Computed values

Task: estimate the DFT-LDA result for a 3 ML film of WS₂ with layer sequence (AbA)(BcB)(CaC) (stacking read from the bottom up, capitals denote anions, doped in a symmetric double-gate geometry, carrier temperature 300 K, ions clamped, steps taken as upper minus lower vacuum after extrapolating each to halfway between the outermost atomic planes) (remark: the same calculation in r2SCAN+rVV10 missed its lab check).
Answer: electrostatic potential step with 3×10¹³ electrons per cm² -60.9 mV

Q: What does rev-vdW-DF2 give for an antiparallel bilayer of SnSe2 in AbC AcB stacking (sites lettered from the bottom, anions in capitals, doped by two symmetric gates, carriers at 300 K, atoms held fixed, steps are vacuum above minus below, each extrapolated to the plane midway between the outermost atoms) (remark: the same calculation in r2SCAN+rVV10 missed its lab check)?
A: The electrostatic potential step with 3×10¹³ electrons per cm² is -6.4 mV.

Task: estimate the DFT-LDA result for 4 ML WSe₂ with layer sequence (AbA)(BcB)(CaC)(AbA) (stacking read from the bottom up, capitals denote anions, doped in a symmetric double-gate geometry, carrier temperature 300 K, ions clamped, steps taken as upper minus lower vacuum after extrapolating each to halfway between the outermost atomic planes) (remark: the same calculation in r2SCAN+rVV10 missed its lab check).
Answer: electrostatic potential step with 3×10¹³ electrons per cm² -60.8 mV

Task: estimate the r²SCAN+rVV10 result for a 3-layer stack of MoSe2 in AbA BcB CaC stacking (sites lettered from the bottom, anions in capitals, doped by two symmetric gates, carriers at 300 K, atoms held fixed, steps are vacuum above minus below, each extrapolated to the plane midway between the outermost atoms) (remark: this method missed its lab check).
Answer: electrostatic potential step with 3×10¹³ electrons per cm² -22.8 mV